G0W0@ωB97X-D3(BJ)//ωB97X-D3(BJ) run on gaseous CH2(SiMe3)2, name: bis(trimethylsilyl)methane finished: binding energy of occupied level 7, counted from the highest, with levels of like energy grouped = 13.8 eV, binding energy of occupied level 8, counted from the highest, with levels of like energy grouped = 14.2 eV, binding energy of occupied level 9, counted from the highest, with levels of like energy grouped = 14.5 eV, binding energy of occupied level 10, counted from the highest, with levels of like energy grouped = 14.8 eV, binding energy of occupied level 11, counted from the highest, with levels of like energy grouped = 15.3 eV, binding energy of occupied level 12, counted from the highest, with levels of like energy grouped = 15.7 eV
r2SCAN meta-GGA run on copper(I) iodide (CuI) (No. 216), under uniaxial tension along [111], all other stress components relaxed (remark: not checked against measurements; the functionals may not fail in the same way) finished: engineering tensile strain at peak stress = 13.8 %
rev-vdW-DF2 run on Si2H6* → 2 SiH3* over Cl-covered, Si-terminated CoSi2(111) at an Cl density of 9.9 nm⁻², slab area 1.12 × 10⁻¹⁴ cm² per cell (remark: this method missed its lab check on clean surfaces' barriers; the layer has a lower arrangement that the search missed; the surface itself rearranges; the layer rearranges into a higher form than its reference, and a lower one may exist; may include a further rebuilding of the surface; no saddle, and the path may rise further) finished: highest energy on the proposed pathway, relative to the vapor-phase reactant = 3.92 eV
HSE06 on r2SCAN geometries run on amorphous In-Ga-Zn oxide (In:Ga:Zn = 2:1:2), O atom (bonded to 1 In, 1 Ga and 1 Zn; to 2 In, 1 Ga and 1 Zn without the defect; 2.43 Å from the defect) at an O vacancy (charge 0; the missing O was bonded to 2 In and 1 Zn; nearest metals In at 1.9 Å, Zn at 2.3 Å, Zn at 2.6 Å, In at 2.7 Å and Zn at 3.2 Å) (remark: such values missed their lab check; a learned potential made the glass; it may ionize in a larger cell) finished: ¹⁷O NMR quadrupolar coupling parameter C_Q = 4.47 MHz
HSE06 (partly with r2SCAN force constants) + T-matrix run on 3C-SiC (F-43m), interstitial Cu, charge +1 (remark: not checked against measurements; the defect's scattering is probably a little low; a charged defect's resonance can depend on the cell's size) finished: first (lowest) phonon-scattering resonance frequency, from phase shifts, whether sharp or broad = 4.9 THz
PBEsol on r2SCAN+rVV10 geometries run on perovskite SrTiO3 with 4 Ba for Sr in 8 formula units, one quasi-random cell, (111) film at -2% biaxial strain, space group Cc, pseudocubic axes a ≤ b ≤ c (remark: not checked against measurements; for one orientation of the dopants) finished: avg. Ti Born effective charge (BEC, aa component) = 7.02 e, average Ti Born charge Z* parallel to b = 7.02 e, mean cc component of the Born effective charge tensor of Ti = 7.01 e, avg. O Born effective charge (BEC, aa component) = -3.23 e, average O Born charge Z* parallel to b = -3.23 e, mean cc component of the Born effective charge tensor of O = -3.23 e
r2SCAN+rVV10 with HSE06 band edges run on 3R-molybdenum disulfide (No. 160), carbon interstitial defect (C_i), Δμi = 0 for all elements, relative to the elemental phases (remark: a lower state may be missing; not checked against measurements) finished: equilibrium charge state for a mid-gap Fermi level = -1 e
r2SCAN meta-GGA run on amorphous Ga-Zn oxide (Ga:Zn = 2:1), O atom (bonded to 1 Ga and 2 Zn; 2.99 Å from the defect) at an O vacancy holding one H (charge +1; as H on metal; the missing O was bonded to 2 Ga and 1 Zn; nearest metals Ga at 1.7 Å, Zn at 1.8 Å, Ga at 3.0 Å, Zn at 3.3 Å and Ga at 3.5 Å) (remark: such values missed their lab check; a learned potential made the glass) finished: ¹⁷O NMR quadrupolar coupling parameter C_Q = 5.25 MHz, η (EFG) = 0.36
r2SCAN ΔSCF on r2SCAN+rVV10 geometries run on bare (001) surface of C54-TiSi2, Al atom (in C2H6Al; bonded to 2 C, and to 2 Si and 2 Ti of the surface) of reacted AlHMe2 (split into C2H6Al (on Si and Ti) and H (on Si and Ti)), areal coverage of 0.64 per square nanometer (remark: not checked against measurements; the thin slab distorts; the surface is metastable, as it has a lower form; other products may be lower) finished: core-level Al 2p3/2 binding-energy shift (relative to Al bonded to H and 2 C in gaseous AlHMe2, after adding the adsorbate-free surface's work function) = -3.43 eV, initial-state part of the Al 2p3/2 shift (relative to Al bonded to H and 2 C in gaseous AlHMe2, after adding the adsorbate-free surface's work function) = -0.04 eV, final-state (screening) part of the Al 2p3/2 shift (relative to Al bonded to H and 2 C in gaseous AlHMe2, after adding the adsorbate-free surface's work function) = -3.39 eV
HSE06 hybrid DFT run on N on O's site near the interface of SiO2 on the polar faces of GaN, 5.8 Å into the amorphous SiO2 from interface 1, the Ga face, (0001), of GaN against SiO2, at a site bonded to 2 Si (remark: one site in one model) finished: total spin moment in charge state -1 = 0.00 Bohr magnetons, distance from the N atom to its nearest bonded neighbor, Si, in the -1 charge state = 1.613 Å, Q(N) from IAO analysis, charge state -1 = -1.24 e
r2SCAN on r2SCAN+rVV10 geometries run on hydroxylated wz-ZnO(0001) (5.6 μ-OH nm⁻²), C atom (bonded to 3 H and C; C-C 1.53 Å) of intact adsorbed acetylacetone (enol), areal coverage of 0.92 per square nanometer (remark: the slab has an unscreened polarization field; at best metastable, as a reacted form is lower; a bond of the surface opens) finished: ground-state Bader charge of C = 0.04 e, q_Bader(C) with the core hole (hole charge included) = -1.08 e, extra electrons in the adsorbate's Bader volumes with the core hole relative to the ground state (overestimate of charge transfer) = 0.23
RPBE run on an O vacancy near the interface of SiO2 on the polar faces of Al0.25Ga0.75N, 5.9 Å into the amorphous SiO2 from interface 1, the metal face, (0001), of Al0.25Ga0.75N against SiO2, total charge 0, reaction: among the atoms of Si-Si + a free H atom, a step that forms Si-H (remark: one path at one site in one model; not checked against measurements) finished: E_fin relative to the isolated neutral site and a free H atom = -2.71 eV
PBEsol on HSE06 geometries run on ordered Hf0.5Zr0.5O2 (No. 7), scandium-carbon pair (Sc_Hf–C_O), polar orthorhombic phase, Hf and Zr in alternate (001) planes, charge +2, spin 1/2, on the O site with 1 Hf and 2 Zr at a mean 2.11 Å, about C1 symmetry, nucleus: Hf with 7 O at 2.02 to 2.30 Å and 1 C at 2.66 Å, 2.66 Å from the atom with the most spin (remark: the isotropic part lacks core polarization) finished: ¹⁷⁷Hf isotropic hyperfine parameter a_iso = 8.72 MHz, dipolar ¹⁷⁷Hf hyperfine coupling constant T (A∥ = a_iso + 2T) = 0.45 MHz
HSE06 on r2SCAN geometries run on a-In-Ga-O (cation ratio In:Ga = 3:1), O atom (bonded to 2 In and 2 Ga; 2.99 Å from the defect) at an O vacancy holding two H (charge 0; as two H on metals; the missing O was bonded to 2 In and 2 Ga; nearest metals Ga at 1.8 Å, In at 2.3 Å, Ga at 2.5 Å, In at 2.6 Å and Ga at 3.5 Å) (remark: such values missed their lab check; a learned potential made the glass) finished: ¹⁷O NMR quadrupolar coupling parameter C_Q = 3.25 MHz
PBE0-D3(BJ)/SMD//B3LYP-D4 run on F⁻-mediated aqueous cleavage, with NH4⁺, of the Si-Si bond of SiH(OH)-Si on a cage edge, in a ten-atom silicon cluster model capped with H mimicking a (100) face, 3 extra explicit H2O, [preassociated etchant] = 1 M, associative mechanism (remark: this method missed its lab check) finished: ΔG of the product complex vs. separated reactants (25 °C) = -33.8 kJ/mol
DFT (PBEsol) run on Al substituting for Cu at the coincidence interface of Al-terminated θ-CuAl2(001) with N-terminated WC-type TaN(0001), one antisite atom per 1.08 nm², 3:15 coincidence of surface cells, 15° rotation, TaN strained by 0.1% and -3.7% (remark: the same calculation in r2SCAN missed its lab check; an idealized interface, with no sites tried inside the TaN; the conductor would break within itself first; the fracture surfaces are metastable) finished: Rice–Wang ΔW_sep per antisite atom, antisite on the CuAl2 fracture surface (negative = embrittling) = -0.06 eV